formula  space group  theory  result
Y3NiCu2Al3  #189  MACE-MPA-0 (machine-learned potential)  c44 59.38 GPa; Poisson's ratio (Hill) 0.272; polycrystalline longitudinal sound velocity 5.081 km s⁻¹; transverse elastic wave velocity in the polycrystal 2.842 km s⁻¹; Debye temperature from elastic constants 352.0 K
ScCuIn  #194  DFT-r2SCAN  c33 108.0 GPa; c44 51.25 GPa; direction-averaged ωp 5.295 eV; bare in-plane plasma frequency ωp,ab 4.362 eV; Drude plasma frequency for light polarized along c 6.785 eV; orientationally averaged ρλ figure of merit 10.68 10⁻¹⁶ Ω m²
SrCaNI  #164  r2SCAN+SOC  formation energy per atom -1.4 eV/atom
ScO2  #2  PET-OMAD-S (machine-learned potential)  lowest optical-branch frequency at the BZ center (negative for an imaginary mode) 43.37 cm-1